At the RPBE at r2SCAN's lattice level, a complex of a substitutional boron atom and a substitutional tellurium atom in Si (charge 0, Cs but nearly C3v symmetry, local vibrational mode: the highest of 2) shows a harmonic wavenumber (64-site cell, one k-point) of 663 cm-1.
According to DFT-PBEsol, the band of the antisymmetric Si-O stretch of O bonded to two Si (the higher in wavenumber of 2 such; one mode per cell) at the reacting site after the step O-H* + O-SiMe2(NMe2)* → (O)2SiMe2* + HNMe2 (earlier: SiMe2(NMe2)2 binds at O-H and loses NMe2 as HNMe2) on amorphous SiO2 with 4.1 OH per nm² (1.5 nm² cell) (remark: such values missed their lab check in r2SCAN+rVV10; one small patch, and a learned potential made the glass; the product may have lower forms) has a harmonic wavenumber of 1020 cm-1.